Calculated properties

formula & symmetry & functional & result \\
\hline
AuRhTi$_{6}$ & #200 & r2SCAN meta-GGA & average Bader volume per Ti atom 12.6 Å^3; average Bader volume per Rh atom 26.4 Å^3; average Bader volume per Au atom 27.2 Å^3 \\
Cd$_{2}$Ga$_{2}$Sr & #139 & r2SCAN meta-GGA & average Bader volume per Sr atom 20.4 Å^3; average Bader volume per Cd atom 24.3 Å^3; average Bader volume per Ga atom 24.0 Å^3 \\
Ac$_{2}$INO & #119 & r2SCAN+rVV10 & average Bader volume per Ac atom 25.6 Å^3; average Bader volume per O atom 14.9 Å^3; average Bader volume per N atom 17.9 Å^3; average Bader volume per I atom 47.7 Å^3 \\
Al$_{8}$Ga$_{3}$La$_{3}$ & #71 & r2SCAN meta-GGA & average Bader volume per La atom 23.0 Å^3; average Bader volume per Ga atom 23.1 Å^3; average Bader volume per Al atom 19.5 Å^3 \\
Al$_{4}$IrRhSc$_{2}$ & #38 & r2SCAN meta-GGA & average Bader volume per Sc atom 11.5 Å^3; average Bader volume per Rh atom 32.6 Å^3; average Bader volume per Ir atom 36.2 Å^3; average Bader volume per Al atom 11.3 Å^3 \\
AgCa$_{4}$Rh & #123 & r2SCAN meta-GGA & average Bader volume per Ca atom 18.0 Å^3; average Bader volume per Rh atom 52.6 Å^3; average Bader volume per Ag atom 53.6 Å^3 \\
CeMgRhRu & #47 & r2SCAN meta-GGA & average Bader volume per Ce atom 17.8 Å^3; average Bader volume per Mg atom 5.7 Å^3; average Bader volume per Ru atom 22.7 Å^3; average Bader volume per Rh atom 23.4 Å^3 \\
CPd$_{2}$V$_{2}$ & #166 & r2SCAN meta-GGA & average Bader volume per V atom 9.0 Å^3; average Bader volume per Pd atom 16.9 Å^3; average Bader volume per C atom 9.9 Å^3 \\
Ca$_{2}$CdCl$_{6}$ & #12 & r2SCAN+rVV10 & average Bader volume per Ca atom 13.1 Å^3; average Bader volume per Cd atom 16.2 Å^3; average Bader volume per Cl atom 32.6 Å^3 \\
Co$_{4}$NbNi & #216 & r2SCAN meta-GGA & average Bader volume per Nb atom 13.4 Å^3; average Bader volume per Co atom 11.5 Å^3; average Bader volume per Ni atom 12.7 Å^3 \\
CLi$_{2}$NaNiO$_{7}$P & #4 & r2SCAN+U & average Bader volume per Na atom 8.0 Å^3; average Bader volume per Li atom 3.4 Å^3; average Bader volume per Ni atom 9.2 Å^3; average Bader volume per C atom 3.4 Å^3; average Bader volume per P atom 2.8 Å^3; average Bader volume per O atom 14.9 Å^3 \\
Mg$_{4}$Pd$_{2}$Sn$_{5}$ & #10 & r2SCAN meta-GGA & average Bader volume per Mg atom 6.5 Å^3; average Bader volume per Pd atom 27.2 Å^3; average Bader volume per Sn atom 31.2 Å^3 \\